Calculated properties

Calculations on MoOCl4 adsorbed on a-HfO2 with 6.7 F/nm² (supercell area of 1.19 nm²) with r2SCAN+rVV10 (remark: not checked against measurements; one patch of a glass that a learned potential made; the slab has a lower form) yield a ΔE_ads for the molecularly adsorbed state (negative = stable) of -1.67 eV.
Calculations on Mo(CO)6 adsorbed on a full inhibitor layer of 2,2,6,6-tetramethyl-3,5-heptanedione (enol) (bound by Hthd → C11H19O2* + ½ H2; 1.7 per nm²), less one molecule per cell, on clean TiN(100) (supercell area of 1.78 nm²) with transition-state theory on optB88-vdW//r2SCAN+rVV10 (remark: not checked against measurements; its electronic state is in doubt; with estimated vibrations) yield a molecular desorption activation energy from the local Arrhenius slope at 250 °C of 1.45 eV, a 150 °C rate constant for desorption as the intact molecule, as log10(k/s⁻¹) of 1.6, a 250 °C rate constant for desorption as the intact molecule, as log10(k/s⁻¹) of 4.9 and a 350 °C rate constant for desorption as the intact molecule, as log10(k/s⁻¹) of 7.1.
Calculations on bis(ethylbenzene)molybdenum adsorbed on dried amorphous SiO2 with 1.4 × 10¹⁴ free OH/cm² and strained, exposed surface Si (A = 1.45 nm², P = 10 Pa) with transition-state theory on rev-vdW-DF2//r2SCAN+rVV10 (remark: not checked against measurements; one patch of a glass that a learned potential made; the slab has a lower form) yield a log10 θeq of the intact molecule at 250 °C, neglecting reactions of -7.2.
With rev-vdW-DF2//r2SCAN+rVV10, we obtain for the reaction Ru(tmm)(CO)3 → Ru(tmm)(CO)2* + CO* (Ru(tmm)(CO)3 = tricarbonyl(trimethylenemethane)ruthenium) at a full inhibitor layer of butanoic acid (bound by nPrCOOH → C4H7O2* + ½ H2; 6.1 per nm²) on bare Cu(111) (1.48 nm² cell) (remark: not checked against measurements; a higher saddle may lie on the way; a surface atom is drawn up, over an unknown barrier; an unconfirmed saddle; the inhibitors move aside, over an unknown barrier) a ΔE‡ relative to the separated reactants of 2.59 eV, a ΔE‡ (from the adsorbed state) of 2.92 eV and a change in transition-state energy on inhibition, inhibited minus uninhibited, most favourable site on each surface of 2.64 eV.
Calculations on the reaction MoO2Cl2 → MoO2Cl* + Cl* at a full inhibitor layer of pyridine (bound by pyridine → C5H4N* + ½ H2; 4.6 per nm²) on clean Mo(110) (A = 1.54 nm², P = 10 Pa) with transition-state theory on r2SCAN+rVV10 (remark: not checked against measurements; the adsorbed precursor is ionized, so this holds only at about one per cell; with estimated vibrations) yield a lg(A/s⁻¹) for the forward reaction of the adsorbed reactant, T = 400 °C of 11.5 and a common logarithm of the forward reaction rate coefficient (per second, from the adsorbed state) at 400 °C of 5.0.
With transition-state theory on rev-vdW-DF2//r2SCAN+rVV10, we obtain for the reaction HfCp(NMe2)3 → Hf(C5H5)(NMe2)2* + NMe2* (HfCp(NMe2)3 = (cyclopentadienyl)tris(dimethylamido)hafnium) at a full inhibitor layer of butyltrihydroxysilane (bound by Si(nBu)(OH)3 → SiC4H11O3* + ½ H2; 5.4 per nm²), less one molecule per cell, on bare W(110) (1.48 nm² cell, gas at 10 Pa) (remark: not checked against measurements; from a constrained structure, not a true saddle; the reference layer relaxed to a lower form; with estimated vibrations) a common logarithm of the forward reaction rate coefficient (per second, from the adsorbed state) at 250 °C of -78.2.
With r2SCAN+rVV10, we obtain for the reaction [C4H9S]* + Ru(EtCp)2 → EtCp* + [C4H9S]Ru(EtCp) (Ru(EtCp)2 = bis(ethylcyclopentadienyl)ruthenium) at a full inhibitor layer of butanethiol (bound by BuSH → C4H9S* + ½ H2; 5.7 per nm²) on Ru(0001), with a quarter layer of O in hcp hollows (2×2) (1.76 nm² cell) (remark: not checked against measurements; a surface atom is drawn up, over an unknown barrier; from a constrained structure, not a true saddle) a ΔE‡ relative to the separated reactants of 7.39 eV and a ΔE‡ (from the adsorbed state) of 7.93 eV.
With optB88-vdW//r2SCAN+rVV10, we obtain for the reaction RuO4 → RuO3* + O* (opening one of the surface's Si-Si bonds, with one of its O inserted into a bond of the surface) on Cl-terminated Si(100)-(2×1), one Cl per surface dimer atom (supercell area of 1.18 nm²) (remark: r2SCAN+rVV10 missed its lab check on barriers; a higher saddle may lie on the way; a structure isn't fully relaxed) a ΔE‡ relative to the separated reactants of -3.24 eV.